Calculated properties

Nb<sub>4</sub>Ir<sub>7</sub>Si<sub>6</sub> (#229), non-spin-polarized / DFT-PBE / volume: 15 Å3/atom
La<sub>2</sub>UO<sub>6</sub> (#71) / DFT-r2SCAN / net spin moment: 0.0 Bohr magnetons per atom
LaPdAs (#194) / DFT-r2SCAN / modulus of rigidity: 42 GPa / modulus of elasticity: 111 GPa
IrSeBr (F-43m) / DFT-HSE06 / computed E<sub>g</sub> (direct): 1.95 eV